Calculations on the (C(O) + La(Hf)) complex in ordered Hf0.5Zr0.5O2 (space group Pc, monoclinic) (polar orthorhombic phase, alternating Hf/Zr (001) layers, charge state 0, S = 1/2, O site coordinated by 2 Hf and 2 Zr (average distance 2.19 Å), approximately C1 symmetry) with PBEsol on HSE06 geometries (remark: this charge is never the stable one) yield a net unpaired spin on all carbon atoms combined of 0.53 electrons, a net unpaired spin on all hafnium atoms combined of 0.03 electrons, a net unpaired spin on all lanthanum atoms combined of 0.02 electrons, a net unpaired spin on all oxygen atoms combined of 0.32 electrons and a net unpaired spin on all zirconium atoms combined of 0.10 electrons. Calculations on the (C(Si) + S(O)) complex in quartz (silicon(IV) oxide) (space group P3_221, trigonal) (-1 charge state, S = 1/2, symmetry close to C1) with r2SCAN on HSE06 geometries (remark: a lower, rearranged state exists) yield a net unpaired spin on all carbon atoms combined of 0.66 electrons, a net unpaired spin on all oxygen atoms combined of 0.30 electrons, a net unpaired spin on all sulfur atoms combined of 0.01 electrons and a net unpaired spin on all silicon atoms combined of 0.03 electrons.